We ran ωB97M-V//ωB97X-D3(BJ) on the gas-phase dissociation W(NtBu)(NMe2)2⁺ → W(NtBu)(NMe2) + NMe2⁺ (remark: not checked against measurements; a ground state's spin is unsure; the ion is taken intact, though it has a lower isomer) and found that its E_diss at 0 K is 7.17 eV.
We ran DFT-PBEsol on the band of the O-C stretch of C bonded to Mo and O (the higher in wavenumber of 2 such; one mode per cell) at the reacting site after the step Mo(CO)6 → Mo(CO)5* + CO on hydroxylated (-111) face of monoclinic-phase HfO2 with singly coordinated OH at 2.3 nm⁻² and bridging OH at 2.3 nm⁻² (1.3 nm² surface cell) (remark: not checked against measurements; the product may have lower forms) and found that its infrared intensity per cell for polarization perpendicular to the surface is 500 km/mol.
When Hg(Zr) in monoclinic ZrO2 (space group P2_1/c) (μ_tot(q = +1) = 1 μB, μ_tot(q = 0) = 0 μB, q = +1 in a metastable atomic configuration) is calculated with HISS + one-dimensional multiphonon theory with HSE06 coupling (remark: the host also self-traps holes; such values missed their lab check badly, and real capture can be far faster), the σp(T = 300 K) for direct multiphonon capture of a hole at a defect of charge 0 is 2.5e-15 cm².
We ran rev-vdW-DF2//r²SCAN+rVV10 on the reaction Ru(EtCp)(NC4H4) → C11H12NRu* + H* (by C-H scission; Ru(EtCp)(NC4H4) = (ethylcyclopentadienyl)(pyrrolyl)ruthenium) at a full inhibitor layer of aniline (bound by aniline → C6H6N* + ½ H2; 1.9 per nm²) on bare Ru(0001) (1.57 nm² cell) (remark: not checked against measurements; a spectator ligand has slipped on or left its metal; the inhibitors move aside, over an unknown barrier) and found that its TS energy relative to separated reactants is -0.82 eV, its ΔE‡ (from the adsorbed state) is 0.71 eV and its change in transition-state energy due to the inhibitor (inhibited − uninhibited, most favorable site on each) is 2.25 eV.
When one Ag atom on free-standing monolayer 1H-MoS2 with two S vacancies, one in each face and as close as they can be, at 4% biaxial tension is calculated with rev-vdW-DF2 on r²SCAN+rVV10 geometries (remark: not checked against measurements; assumes that the spin changes freely), the through-sheet diffusion barrier from where the atom lands is 1.91 eV.
When oxygen-deficient Al-doped rutile TiO2 (2 Ti-site Al and 1 O vacancy in 16 f.u.) (most stable candidate in the search, -1% biaxially strained (101) layer with P1 symmetry, rutile prototype axes) is calculated with DFT-PBEsol (remark: not checked against measurements; the rutile cell can't hold a distortion that may lower it; for one orientation of the dopants), the a-axis length is 4.556 angstrom, the unit cell parameter b is 4.534 angstrom, the lattice parameter c is 2.939 angstrom, the V/Z is 30.35 Å3 and the maximum deviation of the cell angles from 90° is 1.1 degrees.
When a free-standing θ-Al2O3(001) slab (C2/m) with 6 cation layers (indexed with a = 11.8 Å, b = 2.9 Å, c = 5.6 Å, (2×1) slab, each surface with 5 adsorbed H2O per 34 Å²) is calculated with r²SCAN on r²SCAN+rVV10 geometries (remark: not checked against measurements; some molecules are loosely bound and turn easily; sensitive to the arrangement of H), the unsigned vacuum potential jump ΔV_vac between opposite faces is 0.01 eV.
We ran r²SCAN ΔSCF on an added Al atom (bonded to 1 O at 1.95 Å and 8 W at 2.65 to 3.18 Å; in the electrode's outer plane) at Al on W's site (in the electrode's outer plane) in a stack of amorphous Al2O3 between W(110) electrodes with 6.2 more O per nm² (remark: atoms' shifts narrowly missed their lab check; one small model of the interface; the stack has a lower, rebuilt form; includes a wider rearrangement of the stack; the shift's zero is unsure by a few tenths of an eV; the frozen core made Al's shifts 12% off in test molecules) and found that its ΔEB(Al 2p) relative to the mean EB 3 to 5.5 Å from the metal in amorphous Al2O3 without the defect is -2.63 eV.
We ran PBEsol ΔSCF on r²SCAN+rVV10 geometries on a surface Al atom (bonded to 6 Ni and 3 Al, and to F and C of the adsorbate; 0.1 Å above the adsorbate-free surface's top heavy atom) beside reacted hexafluorobutadiene (split into 2 × F (on Al) and C4F4 (on Al and Ni)) on clean NiAl(110) slab (surface coverage 1.08 nm⁻²) (remark: its lab check passed, but had no case like this; its calibration, in a metal, may not carry over; other products may be lower) and found that its Al 2p3/2 BE (vs. EF, one-point calibration to experiment) is 73.34 eV.
We ran rev-vdW-DF2 on a bilayer of MoSSe (Se-Mo-S from the bottom) on WSe2 midway between AbA BaB and AbA CbC stacking (sites lettered from the bottom, anions in capitals, strained to a common lattice) (remark: not checked against measurements; sensitive to the choice of valence shells) and found that its stacking energy relative to AbA BaB is 26.81 meV per unit cell and its vertical distance between the nearest atomic planes of adjacent layers is 3.341 angstrom.
When BHF* → BH* + F* on Mo(321) is calculated with RPBE//rev-vdW-DF2 (remark: not checked against measurements), the reaction energy E_rxn, non-interacting separate adsorbates is -0.87 eV.
When splitting of chemisorbed OSiO into adsorbed SiO and an oxygen adatom on Si-terminated NiSi2(111) is calculated with optB88-vdW//rev-vdW-DF2 (remark: the same calculation in rev-vdW-DF2 missed its lab check), the forward activation barrier from the adsorbed reactant is 1.82 eV.
When an In atom (bonded to 5 O at 2.05 to 2.38 Å) in amorphous In-Ga-Zn oxide (In:Ga:Zn = 2:1:1) (defect-free, quenched sample 2) is calculated with DFT-r2SCAN (remark: such values missed their lab check, which had only other elements; a learned potential made the glass), the ¹¹⁵In nuclear quadrupole coupling constant (C_Q) is 148 MHz and the electric field gradient asymmetry parameter is 0.24.
We ran ωB97M-V//ωB97X-D3(BJ) on gaseous Rh(allyl)2 (name: bis(allyl)rhodium) (remark: spin-contaminated) and found that its change in cation energy upon geometry optimization from the neutral structure is -1.18 eV.
We ran ωB97M-V/SMD//B3LYP-D4 on the aqueous oxidation of the Si-Si bond of Si(OH)3-SiH2BH3⁻ (a cluster model of boron-doped silicon) by H2O2 (extra explicit H2O: 3, etchant: 1 mol/L, reaction type: multistep oxidation) (remark: this method missed its lab check) and found that its free energy of the pre-reaction complex with respect to the isolated reactants at 25 °C is 21.7 kJ mol⁻¹, its relative Gibbs free energy of TS1 (Si-O bond forming and 2 H transfers, 25 °C, separated reactants set to zero) is 98.3 kJ mol⁻¹, its ΔG(INT) vs. separated reactants (adduct, 25 °C) is 97.5 kJ mol⁻¹, its relative Gibbs energy of TS2 at 25 °C (forming Si–O, breaking Si–Si and O–O, 2 H transfers, separated reactants = 0) is 125.2 kJ mol⁻¹ and its free energy of the product complex with respect to the isolated reactants at 25 °C is -533.8 kJ mol⁻¹.
We ran scalar-relativistic ωB97M-V on an isolated pair of neutral Ar and Ca atoms (lowest electronic state found, relative to the separate atoms) (remark: not checked against measurements) and found that its potential energy of interaction with the atoms 0.5 Å apart is 836.8 eV, its potential energy of interaction with the atoms 0.6 Å apart is 512.6 eV, its potential energy of interaction with the atoms 0.7 Å apart is 335.0 eV, its potential energy of interaction with the atoms 0.8 Å apart is 216.0 eV, its potential energy of interaction with the atoms 0.9 Å apart is 139.8 eV and its potential energy of interaction with the atoms 1 Å apart is 94.03 eV.
We ran DFT (LDA) on Ca-doped rocksalt ZnO with 50% of the cation sites substituted (σ = 0, single SQS configuration, Zn24Ca24O48) (remark: not checked against measurements) and found that its cell length a is 4.486 angstrom.
We ran DFT-PBEsol on the band of the wag of SiH2 bonded to two Si (mixed with the bend of SiH bonded to Cl and two Si; one mode per cell) at the reacting site before the step Cl* + H* → HCl(g) (with both atoms from the first of two neighbouring top atoms that aren't dimerised (SiH-Cl and SiH-H); each site atom also has an outer H) on otherwise H-covered Si(001)-2×1 (2.4 nm² cell) (remark: not checked against measurements; rough, from few k-points) and found that its absolute IR intensity A per cell (E ∥ surface, both directions summed) is 1300 km/mol.
We ran RPBE on the Σ5 (310)[001] symmetric tilt grain boundary in L1_2-type Al3Sc doped with interstitial nitrogen (segregant areal density 0.95 nm^-2) (remark: not checked against measurements) and found that its segregation energy from the same sort of site in bulk Al3Sc (negative if bound) at the most stable site is -1.02 eV.
We ran r²SCAN on r²SCAN+rVV10 geometries on F substituting for O at the head-to-tail 90° (101) domain wall in tetragonal PbTiO3 (DW area 89 Å² per defect, defect charge state +1, frac. coords. (0.5, 0, 0.5) in the nonpolar parent cell) (remark: not checked against measurements; the periodic cell distorts the wall's potential step; uncorrected for its images' field, which can attract the wall) and found that its binding energy of the defect to the domain wall, positive for attraction is 0.076 eV and its abs(ΔE) between the two domains is 0.001 eV.
We ran B2GP-PLYP-D3(BJ)//ωB97X-D3(BJ) on gaseous Mo(CO)(N2) (name: carbonyl(dinitrogen)molybdenum) (remark: the singlet is spin-contaminated, so the true gap may differ much; a ground state's spin is unsure) and found that its electronic energy difference (singlet minus quintet) is 0.04 eV.
When an intermediate of the gas-phase ligand exchange TiF4 + AlCl3 → TiClF3 + AlCl2F (singlet, with both the old and the new bonds) is calculated with ωB97M-V//ωB97X-D3(BJ) (remark: not checked against measurements), the enthalpy at 298 K with respect to the infinitely separated reactants is -79.5 kJ mol⁻¹.
We ran harmonic transition-state theory on optB88-vdW//rev-vdW-DF2 on the fragmentation of adsorbed SiICH3 into CH3 and SiI adspecies on Si-terminated TaSi2(10-12) (remark: the same calculation in rev-vdW-DF2 missed its lab check on barriers; the surface itself rearranges) and found that its base-10 logarithm of the forward reaction rate constant in s⁻¹ at 200 °C is 3.0, its base-10 logarithm of the forward reaction rate constant in s⁻¹ at 300 °C is 4.6, its base-10 logarithm of the forward reaction rate constant in s⁻¹ at 400 °C is 5.7 and its lg(k_rev/s⁻¹) at 300 °C, site-normalised, unit coverages is 2.4.
We ran ωB97X-D3(BJ) on gaseous ZrF4(NCMe) (name: (acetonitrile)tetrafluorozirconium) and found that its Hirshfeld charge q(Zr) is 0.90 e, its Hirshfeld charge on each F atom is -0.29 e and its Hirshfeld charge on the acetonitrile ligand is 0.25 e.
When thallium on an indium site at an I1-type (0001) stacking fault in InN (space group P6_3mc) (charge state 0) is calculated with HSE06 on r²SCAN geometries (remark: not checked against measurements), the E_seg at the site nearest the fault plane, negative for binding is -0.016 eV and the ΔE_seg (most favorable site near the fault, negative = segregation favored) is -0.025 eV.
We ran r²SCAN ΔSCF on r²SCAN+rVV10 geometries on a surface O atom (bonded to Ge, and to Hf of the adsorbate; level with the adsorbate-free surface's top heavy atom) beside the adsorbed product of the step O-H* + Hf(NMe2)4 → O-Hf(NMe2)3* + HNMe2 on Ge(100)(2×1) with 0.5 ML OH and 0.5 ML H paired on each dimer, with OH confined to one side of the row (surface coverage 0.78 nm⁻²) (remark: its lab check passed, but had no case like this; the product may have lower forms) and found that its O 1s XPS peak position on a binding-energy scale zeroed at the adsorbate-free surface's vacuum level and calibrated with one measured line is 534.87 eV.
When an In atom (bonded to 5 O at 2.06 to 2.20 Å) (the lower in coupling of 2 such) in amorphous mixed oxide of indium, gallium and zinc in the atomic proportions 2:2:1 (pristine, quenched model 5) is calculated with DFT-r2SCAN (remark: such values missed their lab check, which had only other elements; a learned potential made the glass), the ¹¹⁵In nuclear quadrupole coupling constant (C_Q) is -187 MHz and the electric field gradient asymmetry parameter is 0.85.
We ran PBE0-D3(BJ)//ωB97X-D3(BJ) on the gas-phase dissociative electron attachment e⁻ + Zr(MeCp)2Me(OMe) → Zr(MeCp)Me(OMe) + MeCp⁻ (remark: not checked against measurements) and found that its thermodynamic threshold (T = 0 K) is 2.25 eV.
When ferroelectric orthorhombic (Pca2_1) HfO2 with 6.25% uncompensated oxygen vacancies (per O site) (mechanically free, Hf32O60 cell, homogeneous polarization reversal along the pathway through the tetragonal polymorph) is calculated with r²SCAN+rVV10 (remark: not checked against measurements), the switching barrier Eb is 73.9 meV per formula unit, the ΔE between final and initial polarization states, E_final − E_initial, with dopants kept on their original sites is 0.1 meV per formula unit and the spontaneous polarisation along c, taken as half the switched charge is 56.5 μC/cm².
We ran ωB97M-V/SMD//B3LYP-D4 on the breaking of the Si-O bond in a cluster model of SiO2, Si(OSiH3)2(OH)-OH, on reaction with H3PO4 in the aqueous phase (extra explicit waters: 3, etchant: 1 M, mechanism: associative) (remark: this method missed its lab check) and found that its gas-phase electronic component of the free-energy barrier at 25 °C is -53.0 kJ mol⁻¹, its continuum solvation contribution to ΔG‡ at 25 °C is 39.2 kJ mol⁻¹, its zero-point vibrational energy (ZPVE) contribution to the Gibbs energy of activation at 25 °C is 12.6 kJ mol⁻¹, its thermal enthalpy term in the activation free energy at 25 °C is -2.9 kJ mol⁻¹ and its -TΔS term in the Gibbs free energy barrier at 25 °C is 65.3 kJ mol⁻¹.
We ran r²SCAN ΔSCF on r²SCAN+rVV10 geometries on a surface Al atom (bonded to 6 Ru and 4 Al, and to Ga of the adsorbate; 0.1 Å below the adsorbate-free surface's top heavy atom) beside intact adsorbed GaMe3 on clean RuAl(110) slab (surface coverage 1.00 nm⁻²) (remark: its lab check passed, but had no case like this; at best metastable, as a reacted form is lower) and found that its Al 2p3/2 binding energy shift relative to the substrate peak is 0.16 eV, its ΔBE_initial(Al 2p3/2) vs. substrate peak is 0.33 eV and its relaxation contribution to the Al 2p3/2 chemical shift with respect to the substrate peak is -0.17 eV.
When Sc on Al's site at the prismatic stacking fault on (11-20) in AlN (space group P63mc) (with a shift of 1/2[1-101], charge 0) is calculated with HSE06 on r²SCAN geometries (remark: not checked against measurements), the E_seg at the site nearest the fault plane, negative for binding is -0.248 eV.